Computed values

With DFT (r2SCAN), we obtain for a (11-20) film of SrAu2AgAl2 (about 9 Å thick) a WF of 4.03 eV.

With v2-sregTM, we obtain for the (001) surface plane of layered perovskite distrontium ruthenate (I4/mmm) (film 6.3 angstroms in thickness) a WF of 2.64 eV.

With WC, we obtain for the (10-10) surface plane of Rh<sub>2</sub>NiIn<sub>3</sub> (P-3m1) (film 11.6 angstroms in thickness) a WF of 4.18 eV.

With DFT (r2SCAN), we obtain for the (010) surface plane of Ni<sub>3</sub>Cu<sub>7</sub> (C2/m) (film 5.3 angstroms in thickness) a WF of 4.84 eV.

With DFT (r2SCAN), we obtain for the (11-20) surface plane of LaRuCo<sub>2</sub> (R3m) (film 4.1 angstroms in thickness) a WF of 3.74 eV.

Calculations on the (11-20) surface of CrWN2 (R3m) (8.5 Å film) with vdW-DF-cx (remark: not the ground state) yield a WF of 4.29 eV.

With HISS+SOC, we obtain for the (100) surface plane of Nb<sub>3</sub>Ni<sub>5</sub>Sb<sub>5</sub> (C2) (film 4.6 angstroms in thickness) a WF of 4.56 eV.

With SCAN+rVV10, we obtain for the (100) surface plane of Sr<sub>2</sub>Pd (I4/mcm) (film 7.4 angstroms in thickness) a WF of 2.62 eV.

With r²SCAN+SOC, we obtain for the (101) surface plane of SrRhGa (P4/nmm) (film 7.5 angstroms in thickness) a WF of 3.57 eV.

With GAM, we obtain for the (001) surface plane of Ca<sub>3</sub>RhCu (Pmmn) (film 6.5 angstroms in thickness) a WF of 3.10 eV.

Calculations on the (110) surface of Ta3Pt4 (I4/mmm) (11.9 Å film) with r²SCAN+SOC yield a WF of 4.90 eV.

Calculations on the (100) surface of Sc2Pd2Ag (P4/mbm) (11.0 Å film) with hybrid DFT (HSE06) yield a WF of 3.60 eV.

With DFT (r2SCAN), we obtain for the (110) surface plane of full-Heusler Co<sub>2</sub>MnGa (film 6.0 angstroms in thickness) a WF of 4.72 eV.

With DFT (r2SCAN), we obtain for the (001) surface of Au2Ag3 (C2/m) (4.5 Å film) a WF of 4.38 eV.

Calculations on a (001) film of BaRhIn<sub>2</sub> (roughly 8 Å in thickness, outermost In sites occupied by Mg) with SCAN+rVV10 yield a WF of 3.40 eV.

Calculations on the (110) surface plane of CrB-type YGe (film 7.9 angstroms in thickness) with DFT (r2SCAN) yield a WF of 2.32 eV.

With DFT (PBEsol), we obtain for the (110) surface plane of TiCo<sub>2</sub>Al<sub>3</sub> (P4/mmm) (film 9.9 angstroms in thickness) a WF of 4.57 eV.

With hybrid DFT (HSE06), we obtain for the (101) surface plane of Y<sub>5</sub>Sc<sub>4</sub>In<sub>4</sub> (I4/m) (film 8.8 angstroms in thickness) a WF of 3.28 eV.

With DFT (LDA), we obtain for a sheet of Cu<sub>2</sub>STe (P4mm) (1L nanosheet) (remark: doubtful) a WF of 6.12 eV.

Calculations on a sheet of OsTlOCl<sub>4</sub> (C2/m) (N = 2 layers) with rVV10 yield a WF of 6.67 eV.

With DFT (PBEsol), we obtain for the (11-20) surface of ScZrP2 (R-3m) (9.2 Å film) a WF of 3.93 eV.

With rev-vdW-DF2, we obtain for the (001) surface plane of Pd<sub>3</sub>Ag<sub>2</sub>Sn (P2/m) (film 13.9 angstroms in thickness) a WF of 4.79 eV.

Calculations on the (11-20) surface plane of PdNiF<sub>2</sub> (R-3m) (film 4.3 angstroms in thickness) with BLYP yield a WF of 3.91 eV.

Calculations on a (11-20) film of LaIrZn (roughly 11 Å in thickness, outermost Ir sites occupied by Pt) with DFT (PBEsol) yield a WF of 3.50 eV.

Calculations on a sheet of Hf3SSe2Te3 (R3) (1 layer) with DFT (LDA) yield a WF of 4.98 eV.

With DFT (PBEsol), we obtain for the (100) surface plane of rammelsbergite (nickel diarsenide) (Pnnm) (film 11.8 angstroms in thickness) a WF of 4.78 eV.

Calculations on the (11-20) surface plane of MnPdS<sub>2</sub> (R-3m) (film 4.7 angstroms in thickness) with hybrid DFT (HSE06) yield a WF of 5.05 eV.

Calculations on a (110) film of MgZrZn2 (about 9 Å thick, with Ag for the outermost Mg) with HISS yield a WF of 4.11 eV.

With DFT (PBEsol), we obtain for the (101) surface plane of Ti<sub>3</sub>Nb<sub>2</sub>Ru<sub>5</sub> (P4/mmm) (film 9.0 angstroms in thickness) a WF of 4.06 eV.

Calculations on the (110) surface of Sr3Au4Cu2 (C2/m) (8.3 Å film) with optB88-vdW yield a WF of 3.34 eV.

Calculations on the (100) surface plane of Ta<sub>2</sub>SnSe<sub>4</sub> (Imm2) (film 3.4 angstroms in thickness) with DFT (r2SCAN) yield a WF of 4.65 eV.

Calculations on a (100) film of CaMg2Cu4 (about 13 Å thick (on the ordered crystal's own axes), with Co for the outermost Cu) with DFT (PBEsol) yield a WF of 4.04 eV.